compound & space group & case & theory & remark & highest-frequency Γ mode without LO–TO splitting [1/cm] \\
\hline
CdHg2ZnTe4 & P-4m2 & -2% biaxial strain in the (110) plane & GAM & without LO-TO splitting & 152 \\
rhombohedral Hg2 Se4 Te1 Zn3 & R3m, #160 & at 8 GPa & DFT-r2SCAN & without LO-TO splitting & 269 \\